Calculated properties

Q: What does HISS give for near-interface N_O plus F in an a-Al₂O₃/a-InGaZnO₄ stack (2.5 Å deep in a-InGaZnO₄, measured from interface 1) (remark: one site in one model; a metastable level in HSE06; includes a wider rearrangement of the stack; an unsure charge correction; the same calculation in HSE06 missed its lab check)?
A: The thermodynamic transition level ε(0/-1) relative to the valence band maximum of amorphous InGaZnO₄ is 2.19 eV and the thermodynamic transition level ε(-1/-2) relative to the valence band maximum of amorphous InGaZnO₄ is 2.09 eV.

Task: estimate the r2SCAN+rVV10 result for wurtzite GaN with Sc on 50% of the cation sites ((0001) film at +2% biaxial strain, one quasi-random Ga24Sc24N48 cell).
Answer: cell volume normalised by the number of cation sites 25.30 Å³, lattice constant ratio (c/a) 1.422, mean wurtzite u value 0.4186 and average in-plane normal stress, (σ1 + σ2)/2, tension positive 3.3 GPa

Task: estimate the r2SCAN+rVV10 result for a free-standing (100) film of 8 cation layers cut from tetragonal (P42/nmc) HfO2 (indexed on a 3.6 × 3.6 × 5.2 Å cell, with 3 × (O replaced by 2 F) on each face per 37 Å² cell) (remark: not checked against measurements; it may have no barrier to the lower form; only metastable).
Answer: average nearest-neighbour bond length in cation plane 7 starting from the higher-vacuum-level face 2.135 Å and average nearest-neighbour bond length in cation plane 8 starting from the higher-vacuum-level face 2.050 Å

Task: estimate the ωB97M-V//ωB97X-D3(BJ) result for the polar dissociation of an isolated OsF₅ molecule to OsF₄⁺ and F⁻ by electron impact (remark: not checked against measurements; a ground state's spin is unsure).
Answer: thermodynamic energy threshold E_thr at 0 K 11.10 eV

Task: estimate the LAK on r2SCAN geometries result for F-43m SiGe containing 7.3×10²⁰ cm⁻³ of Bi_Si defects (3.12% of Si sites) (ordered alloy supercell, periodic charge-neutral doping, pristine r2SCAN lattice constants, SOC not included) (remark: not checked against measurements; the band is ill-defined at some k-points; the Fermi level is uncertain).
Answer: Fermi energy EF above the conduction-band minimum (CBM) 0.211 eV

Q: What does r²SCAN give for a Zn atom (bonded to 4 O; 3.28 Å from the defect) at an O vacancy (charge +2; the missing O was bonded to 2 Ga and 2 Zn; nearest metals Zn at 2.4 Å, Ga at 2.4 Å, Zn at 2.5 Å, Ga at 3.0 Å and Zn at 3.1 Å) in amorphous mixed oxide of indium, gallium and zinc in the atomic proportions 1:3:6 (remark: such values missed their lab check; a learned potential made the glass)?
A: The ⁶⁷Zn quadrupolar coupling constant C_Q is 24.9 MHz and the electric field gradient asymmetry parameter is 0.69.

Task: estimate the ωB97M-V/SMD//B3LYP-D4 with no outer waters result for aqueous-phase [Fe(C₂H₃O₃)(H₂O)₄]2+ (octahedral, sextet, ligand bound by 1 alcohol O and 1 carboxyl O, protonated at carboxyl O; ligand, in any protonation state: glycolate).
Answer: E(HOMO) -10.732 eV, orbital energy of the possibly diffuse LUMO -1.603 eV, solvation energy from a continuum solvent model -903.2 kJ/mol and dipole moment about the center of mass 12.04 D

Task: estimate the LAK on r2SCAN geometries result for an In atom (neighbours O at 2.13, 2.29, 2.31 and 2.32 Å; nearest metal Ga at 3.14 Å; 1.23 Å from the defect) with the most spin in its sphere at an O vacancy (charge +1; the missing O was bonded to 1 In and 2 Ga; nearest metals In at 1.2 Å, Ga at 2.6 Å, Ga at 3.1 Å, Ga at 3.3 Å and Zn at 3.4 Å) in amorphous mixed oxide of indium, gallium and zinc in the atomic proportions 1:4:1 (remark: a learned potential made the glass; this form is never the stable one in HSE06).
Answer: spin-up minus spin-down s-electron count in the atomic PAW sphere 0.272 electrons, p-electron spin moment of the atom within its PAW sphere 0.084 electrons and d-orbital spin population in the atom's PAW sphere -0.009 electrons

Task: estimate the transition-state theory on rev-vdW-DF2//r2SCAN+rVV10 result for the reaction O-H* + MoCl5 → O-MoCl4* + HCl at a full inhibitor layer of butanethiol (bound by BuSH + OH* → C4H9S* + H2O; 3.1 per nm²) on a-Ta₂O₅ with a surface OH coverage of 4.7 per nm² (1.27 nm² surface unit cell, gas-phase pressure of 10 Pa) (remark: not checked against measurements; from a constrained structure, not a true saddle; one patch of a glass that a learned potential made; other bonds change too; the reference layer relaxed to a lower form; the slab has a lower form; with estimated vibrations).
Answer: log10(net TOF / s⁻¹) at 250 °C, without competing reactions -1.7, log10(net TOF / s⁻¹) at 400 °C, without competing reactions -1.4 and log10(net TOF / s⁻¹) at 550 °C, without competing reactions -1.1

Task: estimate the r²SCAN result for a Ga atom (with a share of the trapped electrons; neighbours O at 1.88 and 1.88 Å; nearest metal Zn at 2.49 Å; 1.68 Å from the defect) at an O vacancy (charge 0; the missing O was bonded to 1 In, 1 Ga and 2 Zn; nearest metals Ga at 1.7 Å, Zn at 1.7 Å, In at 2.6 Å, Zn at 2.8 Å and Ga at 3.7 Å) in amorphous InGaZnO₄ generated with a cooling rate of 3 K/ps (remark: a learned potential made the glass).
Answer: s-electron gain inside the atomic sphere vs. the same atom with no defect 0.23

Task: estimate the HSE06 on r2SCAN geometries result for a Ga atom (neighbours O at 1.83, 1.91 and 2.01 Å; nearest metal Ga at 2.72 Å; 1.63 Å from the defect) with the most spin in its sphere at an O vacancy (charge +1; the missing O was bonded to 2 Ga and 1 Zn; nearest metals Ga at 1.6 Å, Ga at 1.8 Å, Zn at 2.5 Å, Ga at 3.0 Å and Zn at 3.3 Å) in Ga-Zn-O in the amorphous phase (Ga:Zn at. ratio 1:1) (remark: a learned potential made the glass; this form is never the stable one in HSE06).
Answer: spin-up minus spin-down s-electron count in the atomic PAW sphere 0.114 electrons, p-electron spin moment of the atom within its PAW sphere 0.096 electrons and d-orbital spin population in the atom's PAW sphere 0.010 electrons

Q: What does r2SCAN+rVV10 give for the etch step *RhF2 + *F → RhF3(g) (the Rh is an adatom, and takes F from the terrace) on Rh(111) with 1.0×10¹⁴ cm⁻² F adsorbed on the terrace (surface area of 0.99 nm² per cell) (remark: r2SCAN+rVV10's magnetism here may be an artefact)?
A: The r(Rh-F) at the TS, bond formed is 2.40 Å, the Rh–F separation at the saddle point (shortest of 3 bonds broken in the reaction) is 2.59 Å, the Rh–F separation at the saddle point (longest of 3 bonds broken in the reaction) is 4.38 Å and the minimum possible magnitude of the TS imaginary frequency is 193 cm^-1.

Q: What does LDA on r2SCAN+rVV10 geometries give for a Pca2_1 ZrO₂ (101) slab in vacuum (8 cation layers) (polar c direction, ε∥ = -1.5% (biaxial), both faces bare, their signs taken from the polarization as cut) (remark: not checked against measurements; the film left that phase as it relaxed, and what it became depends on the search)?
A: The surface excess energy per unit area, averaged over both sides and referenced to the equally strained crystal is 1.932 J m⁻², the energy relative to the unstrained bulk monoclinic (P21/c) phase is 578.0 meV per cation and the vacuum level offset ΔE_vac (positive polar face minus negative polar face) is 0.01 eV.

Q: What does optB88-vdW//rev-vdW-DF2 give for the surface reaction BH₂Cl_ads → BH₂_ads + Cl_ads on single-crystal Ru(0001) (remark: the same calculation in rev-vdW-DF2 missed its lab check)?
A: The transition-state energy relative to the adsorbed reactant is 0.29 eV and the transition-state energy referenced to the vapour-phase reactant is -2.14 eV.

Q: What does ωB97M-V without VV10//ωB97X-D3(BJ) give for gaseous CClBr2 (name: dibromochloromethyl radical)?
A: The permanent electric dipole moment is 0.20 D.

Q: What does r²SCAN give for an O atom (bonded to 2 In and 2 Zn at 1.98 to 2.26 Å) in amorphous In-Ga-Zn oxide (In:Ga:Zn = 3:1:2) (defect-free, quenched sample 7) (remark: such values missed their lab check; a learned potential made the glass)?
A: The ¹⁷O NMR quadrupolar coupling parameter C_Q is 2.19 MHz and the electric field gradient asymmetry parameter is 0.76.

Q: What does r²SCAN give for a •As≡Ga3 center near the interface of HfO₂ on GaAs(110) (1.2 Å into the GaAs from interface 2, the lower (110) face of GaAs against HfO2, total charge +1, reaction: among the atoms of As-H + H on an anion, a step that breaks As-H and O-H and forms As-H and As-H) (remark: one path at one site in one model; not checked against measurements)?
A: The E_initial w.r.t. isolated dangling bond (q = 0) + H₂(g) + hole at the GaAs VB edge is -0.29 eV.

Q: What does PBEsol give for substitutional Rh on the Si sublattice paired with a single Si vacancy in orthorhombic rhodium monosilicide (space group Pnma, No. 62) (remark: the same calculation in r2SCAN missed its lab check on diffusion in compounds)?
A: The effective defect formation energy in the stoichiometric compound at 300 °C is 4.76 eV.

Task: estimate the HSE06 result for a Si dangling bond (backed by three Si) with N in place of the Si near the interface of HfO2 on Si(001) (0.7 Å into the Si from interface 2, the lower (001) face of Si against HfO2) (remark: one site in one model; a metastable level; its depth differs with its charge; this method missed its lab check).
Answer: energy of the -1/-2 charge transition level above the valence-band maximum of silicon 0.82 eV

Q: What does r2SCAN+rVV10 give for an inhibitor layer of ethanethiol (bound by EtSH + NH2* → C2H5S* + NH3) on a-Si₃N₄ with an areal density of 4.3 per nm² for NH₂ and 4.3 per nm² for NH (A = 1.16 nm² per cell) (remark: this method missed its lab check on layers' densities and losses; one patch of a glass that a learned potential made; the slab has a lower form; this layer may not form)?
A: The coverage at saturation, defined by site exhaustion or by further molecules gaining over 0.6 eV less than the first is 3.4 molecules per nm².

Q: What does r²SCAN give for an O atom (bonded to 1 Ga and 2 Zn; 3.43 Å from the defect) at an O vacancy (charge +2; the missing O was bonded to 3 Ga; nearest metals Ga at 2.0 Å, Ga at 2.2 Å, Ga at 2.4 Å, Zn at 3.1 Å and Ga at 3.1 Å) in Ga-Zn-O in the amorphous phase (Ga:Zn at. ratio 2:1) (remark: such values missed their lab check; a learned potential made the glass; the sign means little, as η is near 1)?
A: The ¹⁷O NMR quadrupolar coupling parameter C_Q is -3.48 MHz and the electric field gradient asymmetry parameter is 0.96.

Q: What does PBEsol + defect scattering theory give for off-center O on Si's site in ZrSi (space group Cmcm) (remark: not checked against measurements)?
A: The isotropic average of the dilute-limit defect resistivity per at.% is 29.0 μΩ cm per at.%.

Q: What does r²SCAN give for interstitial H in amorphous In-Ga-O with an In/Ga atomic ratio of 3/1 (remark: a learned potential made the glass; not checked against measurements; the RPA puts such levels lower in energy; some of its traps are shallow in r2SCAN, and may ionise in a larger cell)?
A: The sample-to-sample standard deviation of the +1/-1 charge-state transition level, between the ground-state sites of each charge is 0.11 eV.

Q: What does rev-vdW-DF2//r2SCAN+rVV10 give for the reaction AsH3(g) → AsH2* + H* (dissociative adsorption) at the two atoms of one dimer (bare Si and bare Si) on clean Si(001)-2×1, with one Sn atom in the nearest like top site that isn't bonded to the site (2.36 nm² cell) (remark: r2SCAN+rVV10 missed its lab check on barriers; the adsorbed state is at another site)?
A: The surface reaction barrier from the adsorbed reactant, E_act is 0.60 eV.

Task: estimate the r2SCAN+rVV10 with PBEsol's Born charges and ε∞ result for rutile TiO₂ with 2 Y_Ti and 1 V_O per 8-f.u. cell (coherent (101) epitaxy on RuO₂, most stable of the configurations tested, P1, ideal rutile setting, single-domain state at 0 K, strain held fixed) (remark: this method missed its lab check; the rutile cell is partly reconstructed; the cell is polar, so this may be a frozen ferroelectric's response; undoped rutile TiO2 comes out much too soft).
Answer: out-of-plane dielectric constant between fields of ±1 MV/cm 45.1, induced out-of-plane polarisation at a field of 1 MV/cm, in the stiffer sense 3.85 μC/cm2 and electrostatic energy density stored at 1 MV/cm in the dielectrically stiffer direction along the film normal 1.92 J/cm³

Task: estimate the B3LYP-D4/C-PCM with no outer waters result for aqueous-phase [Y(NO₃)(H₂O)₇]2+ (capped square antiprismatic, singlet, ligand bound by 2 O; ligand, in any protonation state: nitrate).
Answer: minimum Y–O_ligand bond length 2.469 Å, longest bond length from Y to the ligand's O 2.564 Å, shortest Y–Ow bond distance 2.393 Å and maximum Y–O(water) bond length 2.447 Å

Q: What does transition-state theory on PBEsol with r2SCAN+rVV10's prefactor give for a single Pd adatom at a close-packed step of W(110) (remark: the same calculation in r2SCAN+rVV10 missed its lab check on barriers)?
A: The periphery-diffusion hopping rate per path along the foot of the step at 25 °C is 2.3e+06 s⁻¹, the periphery-diffusion hopping rate per path along the foot of the step at 100 °C is 3.5e+07 s⁻¹, the periphery-diffusion hopping rate per path along the foot of the step at 250 °C is 8.1e+08 s⁻¹ and the periphery-diffusion hopping rate per path along the foot of the step at 400 °C is 4.6e+09 s⁻¹.

Q: What does r2SCAN+rVV10//rev-vdW-DF2 give for the reaction Pt(MeCp)(CH3)3(g) + SiH4(g) → PtSi(s) + cyclo[C(CH2)CHCHCHCH](g) + 3/2 C2H4(g) + 4 H2(g) (remark: this method missed its lab check, putting depositions too far uphill)?
A: The ΔEel for the reaction is 0.42 eV, the reaction free energy at 200 °C with each gas at 1 bar is -2.73 eV, the reaction free energy at 300 °C with each gas at 1 bar is -3.28 eV and the reaction free energy at 400 °C with each gas at 1 bar is -3.83 eV.

Task: estimate the optB88-vdW//rev-vdW-DF2 result for the step in which adsorbed Al(CH₃)₂Cl and adsorbed RhCl(CO)₂ react to give adsorbed Al(CH₃)₂Cl₂ and adsorbed Rh(CO)₂ on Al/Rh-terminated RhAl(110) (remark: this method puts whole depositions too far uphill).
Answer: ΔE of reaction with adsorbates at infinite separation -0.44 eV

Task: estimate the HSE06 result for host-network oxygen near the interface of a-In₂O₃ covered by a-HfO₂ (1.0 Å into the amorphous HfO2 from interface 1, total charge +1, reaction: O-H → H on another O, sought towards the channel's middle) (remark: one path at one site in one model; not checked against measurements).
Answer: reverse activation energy 0.59 eV

Task: estimate the r2SCAN + Landauer transport result for the C11b MoSi₂(110)/F/C11b MoSi₂(110) junction with 7.1 F atoms/nm² (bottom-up layer sequence, 0° between close-packed rows) (remark: this method missed its lab check on sharp joins of pure metals; an idealized interface; sensitive to the cell, as the crystal has few channels; a lower structure may exist).
Answer: areal resistance 13.3 fΩ m², mean electron reflection probability 60.0 % and Landauer conductance per unit cross-sectional area 0.04493 ×10¹⁵ S/m²

Task: estimate the rev-vdW-DF2//r2SCAN+rVV10 result for the removal of one surface atom as Mo(g) on pristine Mo(100) surface (surface area of 0.79 nm² per cell) (remark: not checked against measurements; an upper bound; r2SCAN+rVV10's magnetism here may be an artefact).
Answer: lowest removal energy found among the sites, with any ligands supplied by the surface 7.12 eV